DFT results

adsorbate-free Ge(001)-(2×1), neutral Ga atom on Ge's site, A = 1.28 nm² per surface cell; rev-vdW-DF2//r²SCAN+rVV10 (remark: r2SCAN+rVV10 missed its lab check; may include the trapping of the dopant's carrier); segregation energy to the 6th atomic layer from the 9th (negative = energetically favored) -0.01 eV
amorphous InGaZnO_x (In/Ga/Zn molar ratio 1/3/6), Ga atom (neighbours O at 1.85, 1.87 and 1.91 Å; H at 1.85 Å; nearest metal Ga at 2.72 Å; 1.8 Å from the defect) at an O vacancy holding one H (charge 0; as H on metal; the missing O was bonded to 1 Ga and 3 Zn; nearest metals Ga at 1.8 Å, Zn at 1.9 Å, Zn at 2.4 Å, Zn at 2.7 Å and Ga at 2.9 Å); r2SCAN meta-GGA (remark: a learned potential made the glass; it may ionize in a larger cell; this form is never the stable one in HSE06); s-projected atomic spin population (PAW sphere) 0.051 electrons; p-orbital spin population in the atom's PAW sphere 0.039 electrons; l = 2 spin population in the atom's PAW augmentation sphere 0.009 electrons
L12 InMg<sub>3</sub> in Pm-3m, no. 221; RPBE (remark: not checked against measurements); ρ₀λ product (constant mean free path approximation) 9.13 ×10⁻¹⁶ Ω m²
the first transition state in the aqueous cleavage of the Si-Si bond of Si(OH)F-Si on an edge of a ten-atom cage cut from silicon and capped with H, as on a (100) face (a cluster model of silicon) by OH⁻, 3 further explicit waters, etchant at 1 mol/L, associative path; at this point: Si-O forms and H transfer; B3LYP-D4/C-PCM; internuclear distance of the scissile Si–Si bond to the leaving group 2.356 Å; imaginary frequency magnitude 99 cm-1; length of the partially formed Si-O bond 2.337 Å; bond angle between the attacking and departing groups 83 deg
amorphous SiO<sub>2</sub> with 4.1×10¹⁴ OH/cm², MoO2Br2 adsorbed on a full inhibitor layer of (dimethylamino)trimethylsilane (bound by SiMe3(NMe2) + H* → SiC3H9* + C2H7N; 2.8 per nm²), A = 1.45 nm² per cell; optB88-vdW//r²SCAN+rVV10 (remark: not checked against measurements; one patch of a glass that a learned potential made; the slab has a lower form); adsorption energy of the intact molecule, negative when bound -0.59 eV
Ru(0001)-(2×2) with 0.25 ML of O in hcp sites, Cl atom (bonded to 3 Ru of the surface; one of 2 alike) of reacted GeCl4 (split into Cl2Ge (on O and Ru) and 2 × Cl (on Ru)), coverage = 0.99/nm2; RPBE ΔSCF on r²SCAN+rVV10 geometries (remark: not checked against measurements; other products may be lower); Cl 2p3/2 core-electron binding energy shift (ΔCEBE) relative to Cl bound to Ge in an isolated GeCl<sub>4</sub> molecule once the adsorbate-free substrate's work function is added -2.87 eV
breaking of the Si-Si bond by OH⁻ in aqueous solution (silicon below its native oxide modeled as the cluster Si(OSiH<sub>3</sub>)<sub>2</sub>(SiH<sub>3</sub>)-SiH<sub>3</sub>), 3 additional explicit water molecules, 1 M etchant, associative mechanism; r²SCAN-D4/SMD//B3LYP-D4 (remark: this method missed its lab check; the change with temperature is unreliable; rough, as its top isn't a saddle); log10 of the per-bond transition state theory rate in s⁻¹ at 80 °C in 1 M etchant 6.3
clean Mo(110), Hf atom (bonded to 10 C and 2 Cl, and to 2 Mo of the surface) of intact adsorbed HfCp2Cl2, coverage = 0.89/nm2; r²SCAN ΔSCF on r²SCAN+rVV10 geometries (remark: not checked against measurements; at best metastable, as a reacted form is lower; less sure for a transition metal in a compound); core-level Hf 4f7/2 binding-energy shift (relative to Hf bonded to 2 Cl and 10 C in gaseous HfCp2Cl2, after adding the adsorbate-free surface's work function) -1.21 eV; initial-state part of the Hf 4f7/2 shift (relative to Hf bonded to 2 Cl and 10 C in gaseous HfCp2Cl2, after adding the adsorbate-free surface's work function) 1.36 eV; final-state (screening) part of the Hf 4f7/2 shift (relative to Hf bonded to 2 Cl and 10 C in gaseous HfCp2Cl2, after adding the adsorbate-free surface's work function) -2.57 eV